Relaxed structures from a DFT study of the aqueous oxidation of the Si-Si bond of Si(OH)3-Si(SiH3)(GeH3)2 (a cluster model of SiGe) by H2O2; 3 further explicit waters, multistep oxidation

They can include metastable forms and fragments. Learned potentials proposed many of the starting structures.

The reactants' complex (2 Ge, 20 H, 8 O and 3 Si atoms, singlet), relaxed in B3LYP-D4 in a continuum of water:
33
pbc="F F F"
O 1.834 1.045 -0.157
Si 0.496 1.304 -1.074
O -0.343 2.56 -0.433
O 1.045 1.811 -2.548
Si -0.852 -0.593 -1.321
Si -1.514 -1.521 0.722
Ge 0.248 -2.257 -2.644
Ge -2.802 0.137 -2.506
O 1.091 1.259 3.035
O 1.98 2.129 2.31
O 2.085 -1.322 2.872
O -1.271 2.238 2.122
O 2.842 -1.341 0.26
H 2.223 0.119 -0.072
H -0.724 2.461 0.473
H 0.393 2.019 -3.234
H -2.202 -0.511 1.57
H -0.349 -2.051 1.477
H -2.462 -2.642 0.485
H 1.401 -2.931 -1.868
H -0.747 -3.362 -3.055
H 0.835 -1.632 -3.926
H -3.626 1.122 -1.65
H -3.708 -1.055 -2.878
H -2.396 0.859 -3.809
H 0.189 1.577 2.761
H 1.971 1.74 1.394
H 1.362 -1.951 3.023
H 1.661 -0.435 2.931
H -1.553 3.058 2.559
H -2.028 1.633 2.199
H 2.356 -2.027 -0.225
H 2.564 -1.437 1.208

The products' complex (2 Ge, 20 H, 8 O and 3 Si atoms, singlet), relaxed in B3LYP-D4 in a continuum of water:
33
pbc="F F F"
O -1.996 0.786 2.253
Si -1.744 0.437 0.688
O -1.061 1.748 -0.038
O -3.2 0.062 0.059
Si 0.771 -1.399 0.112
Si 1.36 -3.005 1.72
Ge 2.399 0.361 0.122
Ge 0.693 -2.395 -2.07
O -0.74 -0.836 0.5
O 0.248 1.641 3.468
O 0.488 3.478 1.442
O -0.617 1.207 -2.662
O -2.76 -0.599 -2.54
H -1.197 1.063 2.779
H -0.833 1.653 -0.996
H -3.167 -0.229 -0.89
H 0.396 -4.138 1.725
H 2.716 -3.539 1.422
H 1.377 -2.401 3.08
H 3.781 -0.242 -0.215
H 2.498 1.031 1.509
H 2.085 1.448 -0.925
H -0.676 -3.074 -2.302
H 1.794 -3.468 -2.216
H 0.902 -1.354 -3.191
H 0.959 0.996 3.329
H 0.432 2.359 2.811
H -0.075 2.932 0.843
H -0.028 4.28 1.612
H 0.233 0.762 -2.819
H -0.65 1.933 -3.306
H -2.392 -1.495 -2.591
H -1.995 -0.005 -2.713

An intermediate (2 Ge, 20 H, 8 O and 3 Si atoms, singlet), relaxed in B3LYP-D4 in a continuum of water:
33
pbc="F F F"
O 0.342 -2.062 0.315
Si -0.361 -0.926 1.506
O 0.34 -1.796 2.766
O -1.896 -1.432 0.994
Si 0.701 0.975 0.551
Si 0.993 2.767 2.03
Ge -0.685 1.84 -1.199
Ge 2.864 0.521 -0.373
O -1.05 0.347 2.591
O -2.137 -0.152 3.466
O 1.128 -0.84 -3.614
O -2.724 -1.427 -1.585
O -0.352 -2.327 -2.045
H 1.298 -2.188 0.402
H 0.236 -1.37 3.629
H -2.595 -1.051 1.55
H 1.888 3.81 1.451
H -0.296 3.433 2.361
H 1.617 2.321 3.307
H -0.872 0.859 -2.376
H -2.096 2.163 -0.654
H -0.108 3.15 -1.785
H 3.323 1.646 -1.329
H 3.932 0.407 0.74
H 2.904 -0.804 -1.17
H 0.206 -1.736 -2.648
H -2.737 0.613 3.468
H 2.002 -0.758 -3.197
H 0.767 0.062 -3.6
H -2.5 -1.37 -0.619
H -2.815 -0.507 -1.879
H -1.304 -1.961 -2.021
H -0.01 -2.204 -1.035
